hexagonal GaN, Cd_Ga–In_Ga center, charge +1, spin 1, about C1 symmetry, nucleus: Ga with 4 N at 1.93 to 1.94 Å, 3.89 Å from the atom with the most spin
functional: PBEsol on HSE06 geometries
remark: the sign means little, as η is near 1
nuclear quadrupole coupling constant (NQCC) of gallium-69: 4.80 MHz